Crystal	Symmetry	Theory	Lattice thermal conductivity along the most conductive direction at 300 K from the Boltzmann transport equation with HSE06 [W/(m·K)]
TlCuCd2Sb2Se2S4	I-4	HSE	0.31